[r2SCAN+rVV10//rev-vdW-DF2] reaction N2H4* → 2 NH2* on Ru(0001) precovered with 2.9 tmm per nm², 1.02 nm² cell, tmm: trimethylenemethane (remark: the same calculation in rev-vdW-DF2 missed its lab check on clean surfaces' barriers; any barrier to entering the layer is left out): E_TS relative to the gas-phase reactant = -0.45 eV
[rev-vdW-DF2] CH₃OH* → CH₃O* + H* on Mo(321) already carrying 6.3 × 10¹⁴ Br adatoms/cm², 1.11 nm² of surface per periodic cell (remark: this method missed its lab check on clean surfaces' barriers; any barrier to entering the layer is left out): E_TS relative to the gas-phase reactant = -0.46 eV
[RPBE//rev-vdW-DF2] Rh(acac)(CO)₂* → Rh(CO)₂* + acac* on Rh(211)/CO (7.3 CO per nm²), 1.78 nm² cell, acac: acetylacetonate: E_TS relative to the gas-phase reactant = 1.77 eV
[rev-vdW-DF2] the reaction Ir(acac)(CO)2* → Ir(CO)2* + acac* on Ir(211) precovered with 5.5 H per nm², 1.82 nm² cell, acac: acetylacetonate (remark: this method missed its lab check on clean surfaces' barriers): E_TS relative to the gas-phase reactant = -2.59 eV, transition-state destabilization relative to the clean surface, both energies referenced to the gas (positive = less stable) = 1.71 eV